yttrium silver oxide YAgO2 in R-3m, #166, (01-12) face by DFT (r2SCAN) → surface energy per unit area 0.78 J m-2
Ge2TeS3(211) in I-4, #82 by DFT (r2SCAN) (remark: perhaps lowered by a distortion) → surface energy per unit area 0.39 J m-2
palladium niobium sulfide PdNb9S16 in P-3m1, #164, (0001) face by DFT (r2SCAN) → surface energy per unit area 0.39 J m-2
cesium praseodymium osmium iodide Cs4Pr6OsI13 in C2/m, #12, (11-2) face by r2SCAN+rVV10 → surface energy per unit area 0.25 J m-2
CuMgSi3N5(110) in Cc, #9 by r2SCAN+rVV10 (remark: may be polar) → surface energy per unit area 1.81 J m-2
scandium titanium tantalum carbide Sc6Ti6Ta4C15 in Im-3m, #229, (100) face by DFT (r2SCAN) → surface energy per unit area 1.63 J m-2
Sc-Cu-Al compound Sc2CuAl in Fm-3m, #225, (311) face by DFT (r2SCAN) → surface energy per unit area 1.59 J m-2
B2TeO6 in P21/c, (011) surface by r2SCAN+D4 → surface energy per unit area 1.00 J m-2
Ga7AlSb8 in F-43m, (111) surface by r2SCAN+rVV10 (remark: may be polar) → surface energy per unit area 0.91 J m-2
bismuth platinum oxide BiPtO in P4/nmm, #129, (111) face by r2SCAN+rVV10 (remark: perhaps lowered by a distortion) → surface energy per unit area 0.59 J m-2
lutetium hafnium nitride LuHfN2 in R-3m, #166, (10-17) face by DFT (r2SCAN) → surface energy per unit area 2.00 J m-2
SnTe3 in C2/m, (201) surface by r2SCAN+rVV10 → surface energy per unit area 0.24 J m-2
Ni-Pt-Al compound NiPtAl2 in Fm-3m, #225, (110) face, without spin polarization by r2SCAN+rVV10 → surface energy per unit area 1.66 J m-2
SnGe3O8(110) in Cmmm, #65 by DFT (r2SCAN) → surface energy per unit area 1.23 J m-2
Yb-Al compound YbAl3 in P6_3/mmc, #194, (0001) face by DFT (r2SCAN) → surface energy per unit area 0.94 J m-2
V-Ga-Al compound VGaAl2 in I4/mmm, #139, (112) face by r2SCAN+rVV10 → surface energy per unit area 1.46 J m-2
zirconium nitride Zr19N20 in R-3m, #166, (0001) face by DFT (r2SCAN) → surface energy per unit area 0.21 J m-2
La5CSb3(11-20) in P6_3/mcm, #193 by DFT (r2SCAN) → surface energy per unit area 0.82 J m-2
rhenium gallium silicide ReGaSi in Fdd2, #43, (110) face by r2SCAN+rVV10 → surface energy per unit area 2.30 J m-2
Ta3Au2 in I4/mmm, (001) surface by r2SCAN+rVV10 → surface energy per unit area 2.14 J m-2
1T-SiTe2(10-10) by r2SCAN+D4 → surface energy per unit area 0.14 J m-2
Ti-Mo-Al compound TiMoAl2 in I4/mmm, #139, (112) face by DFT (r2SCAN) → surface energy per unit area 1.72 J m-2
BaZnIn6 in P4/mmm, (102) surface by DFT (r2SCAN) → surface energy per unit area 0.55 J m-2
Hf3TaVSi3N in P-31m, (2-1-11) surface by DFT (r2SCAN) → surface energy per unit area 2.46 J m-2